We ran optB88-vdW//rev-vdW-DF2 on SiHN(C(CH3)(NCH3))(CH3)* → SiN(C(CH3)(NCH3))(CH3)* + H* on the Ru/Si-terminated (110) surface of CsCl-type RuSi (remark: not checked against measurements) and found that its reaction energy relative to isolated adsorbed species, without coadsorbate interactions is 0.40 eV.
When the step c-[CH2CH2CH2CHCHCH](ad) → chd(ad) + H(ad) on the (321) facet of Mo (chd: 1,3-cyclohexadiene) is calculated with optB88-vdW//rev-vdW-DF2 (remark: not checked against measurements), the reaction energy relative to isolated adsorbed species, without coadsorbate interactions is -0.50 eV.